GaSb at +1.45% strain
functional: golden rule with model ε(q) on k·p from HSE with spin-orbit coupling, exact exchange interpolated by composition
log10 of the direct Auger recombination coefficient for electrons: -28.97 cm⁶/s